First-principles data

[HSE06 hybrid DFT] dangling bond on an N atom bonded to three Ga, near Si3N4/polar-GaN interfaces, 0.9 Å into the GaN from interface 2, the N face, (000-1), of GaN against Si3N4, total charge 0, reaction: N-H + H′2 → N-H′ + HH′ (remark: one path at one site in one model; not checked against measurements): reaction energy = 0.68 eV
[HSE06 hybrid DFT] alpha-quartz SiO2, F-H pair (F_i–H_i), charge -1, spin 1/2, about C1 symmetry, nucleus: O with 2 Si at 1.57 to 1.68 Å, 2.43 Å from the atom with the most spin (remark: this charge is never the stable one): net p-electron spin within the atom's projector augmented-wave sphere = 0.037 electrons
[transition-state theory with Eckart tunneling on ωB97M-V//ωB97X-D3(BJ)] gas-phase reaction of Pt(CH3)2 with N2H4 giving the oxidative-addition product Pt(CH3)2(NH2)2 (remark: this method missed its lab check on rates; spin-contaminated; may be far slower at low pressure): log10 of the per-collision reaction probability at 100 °C in the high-pressure limit = -14.7, log10 of the per-collision reaction probability at 200 °C in the high-pressure limit = -12.7, log10 of the per-collision reaction probability at 300 °C in the high-pressure limit = -11.3, log10 of the per-collision reaction probability at 400 °C in the high-pressure limit = -10.3
[optB88-vdW//r²SCAN+rVV10] bare Ru(0001), reaction Ru(EtCp)2 → C14H17Ru* + H* (by C-H scission; Ru(EtCp)2 = bis(ethylcyclopentadienyl)ruthenium) at a full inhibitor layer of isopropanol (bound by iPrOH → C3H7O* + ½ H2; 3.8 per nm²), 1.57 nm² cell (remark: not checked against measurements; the inhibitors move aside, over an unknown barrier): reaction energy before product desorption, relative to the separated reactants = 0.00 eV
[r²SCAN+rVV10] amorphous MoO3 slab with a surface OH density of 4.1 per nm², modeling the native oxide on molybdenum, MoCl5 adsorbed on a full inhibitor layer of 3-hexyne (bound by hexyne + H* → C6H11*; 2.7 per nm²), 1.46 nm² cell (remark: one patch of a glass that a learned potential made): minimum interatomic distance between Mo of the adsorbed molecule and O of the substrate surface = 2.06 Å, precursor Mo height above the top non-hydrogen atom of the undisturbed layer = -2.4 Å, sum of the Bader net atomic charges over the adsorbed molecule = -0.13 e
[RPBE on r²SCAN geometries] Ta2N (tantalum nitride) (No. 162), Ta-site W (W_Ta) (remark: not checked against measurements): defect formation energy of dissolved W, chemical potentials fixed by bulk W and bulk Ta = 1.29 eV
[ωB97X-D3(BJ)] gaseous RuO(OH)⁻, singlet, anion of: hydroxooxoruthenium (remark: a ground state's spin is unsure): zero-point vibrational energy = 0.391 eV
[transition-state theory on optB88-vdW//r²SCAN+rVV10 (no better than guessing on published processes)] bare Si(100)-p(2x2) slab with buckled dimers compared with an amorphous HfO2 slab terminated by 6.7 OH per nm², initial uptake of GeH4 with no inhibitor, precursor at 10 Pa (remark: r2SCAN+rVV10 missed its lab check on sticking probabilities; first steps on ideal surfaces, not a film's selectivity; one patch of a glass that a learned potential made; the limits are for a further step that takes 1 s or no time; this approach missed its lab check on selectivity; uptake on bare Si may be too low): log10 relative uptake rate (bare Si vs. HfO2, 400 °C, lower limit) = 5.6, log10 relative uptake rate (bare Si vs. HfO2, 500 °C, lower limit) = 5.1, log10 relative uptake rate (bare Si vs. HfO2, 600 °C, lower limit) = 4.1, upper-bound log10 relative uptake rate on clean, unpassivated Si with respect to HfO2 at 400 °C = 10.0, upper-bound log10 relative uptake rate on clean, unpassivated Si with respect to HfO2 at 500 °C = 8.8, upper-bound log10 relative uptake rate on clean, unpassivated Si with respect to HfO2 at 600 °C = 7.3
[r2SCAN meta-GGA] zinc-blende SiGe (F-43m), vacancy of Ge, an ordered alloy, charge 0 (remark: such values missed their lab check; metastable, as the same atoms form a lower defect; one k-point can split like atoms by about 0.3 eV): initial-state Ge 2p BE shift vs. the perfect crystal (avg. of 2 atoms, 3.6 Å from defect center) = 0.23 eV, initial-state Ge 2p BE shift vs. the perfect crystal (avg. of 2 atoms, 3.7 Å from defect center) = 0.22 eV, mean Ge 2p BE shift vs. defect-free bulk in the initial-state approximation (4 atoms 3.9 Å from the defect centre, lower-valued of 2 groups at this distance) = -0.14 eV, average initial-state Ge 2p core-level shift (CLS, binding-energy scale) from pristine bulk for 4 atoms in the shell 3.9 Å from the defect center, higher in value of the shell's 2 environments = -0.06 eV
[optB88-vdW//rev-vdW-DF2] corundum V2O3 (R-3c) (remark: not checked against measurements; open d shells are described poorly without a U): heat of formation at 298 K from solid vanadium and O2 gas at 1 bar, with harmonic phonons = -2.527 eV/atom
[r²SCAN-D4/SMD//B3LYP-D4 with no outer waters] aqueous conversion of [Pb(NO3)(OH)(H2O)2] (roughly square pyramidal, singlet, ligand bound by 2 O) to [Pb(NO3)(OH)] (trigonal pyramidal, singlet, ligand bound by 2 O), balanced by liquid water; ligand, in any protonation state: nitrate (remark: not checked against measurements): standard free energy change ΔG° at 25 °C = 3.4 kJ mol⁻¹
[PBE0-D3(BJ)] gas-phase reaction Mn(iPr-amd)2 + NH3 → Mn(NH2)(iPr-amd) + HiPr-amd, iPr-amd: N,N'-diisopropylacetamidinato: magnitude of the imaginary vibrational frequency at the first-order saddle point = 1054 1/cm, breaking N-H bond length in the transition state = 1.326 Å, breaking Mn-N bond length in the transition state = 3.062 Å, transition-state N-H bond length (bond being formed) = 1.260 Å, transition-state Mn-N bond length (bond being formed) = 2.073 Å